DFT results

| Compound | Space group | Case | Method | Remark | Result | measured |
|---|---|---|---|---|---|---|
| (NF4)(HF2) | I-4m2 | - | the Bethe-Salpeter equation for an X-ray absorption spectrum (on r2SCAN's bands) | - | Bethe–Salpeter N 1s photoabsorption cross section at the lowest-energy peak 30.466 Mb | - |
| Na6CdTe4 | P-42m | - | DFT-r2SCAN | - | optical permittivity ε_opt 4.62 | - |
| NbO2Br2 | P-1 | - | r2SCAN+D4 | - | net magnetic moment μ 0.00 μB per atom | - |
| WAl4 | Im-3m | - | DFT-r2SCAN | - | density ρ 4.74 g cm⁻³; E_hull (compound itself excluded from the hull) 216 meV per atom; cohesive energy (E_coh) 4.44 eV atom⁻¹ | WAl4 (Cm): density 6.04 g/cm³ (X-ray) |
| Rb2Pb2Si4O11 | C2 | - | DFT-r2SCAN | without LO-TO splitting | highest optical phonon frequency at Γ 1095 cm^-1 | - |
| La2FeRhO6 | R-3 | - | r2SCAN+U | - | net magnetic moment μ 0.00 μB per atom | - |
| LaB3O6 | C2/c | - | DFT-r2SCAN | - | density ρ 4.21 g cm⁻³; E_hull (compound itself excluded from the hull) 5 meV per atom; cohesive energy (E_coh) 6.90 eV atom⁻¹ | density 4.219 g/cm³ (single crystal, calculated from X-ray cell) |
| KLiTiO3 | Cmcm | - | DFT-r2SCAN | - | electron effective mass m* 2.15 m_e | - |
| chalcopyrite ZnSiN2 | - | temperature: 300, carriers: electrons, doping: 19 | derived from HSE06 and from r2SCAN's bands with HSE06's correction to the gap (with spin-orbit coupling) | - | calculated energy gap including spin-orbit interaction 4.59 eV | - |
| Na2SbH | Cmcm | - | G0W0 with spin-orbit coupling | - | calculated VBM–CBM gap 2.32 eV | - |
| alpha-SrAl2O4 | - | - | DFT-r2SCAN | - | piezoelectric d coefficient for hydrostatic loading 4.7 pC/N; minimum principal piezoelectric strain coefficient for a field along the polar axis -4.5 pC/N; max. piezoelectric shear coefficient d_shear 10.4 pC/N; k²_max (thickness-shear mode) 4.6 % | - |
| LiScCu2Al4 | I4/mmm | - | DFT-r2SCAN | - | min. plasma freq. over all directions 4.12 eV; max. eigenvalue of the ωp tensor 5.65 eV; root mean square Fermi velocity 7.29 10⁵ m/s; ρλ product 14.4 10⁻¹⁶ Ω m²; (ρλ)_min (best transport axis) 12.6 10⁻¹⁶ Ω m²; ρλ figure of merit along the least favorable axis 20.0 10⁻¹⁶ Ω m² | - |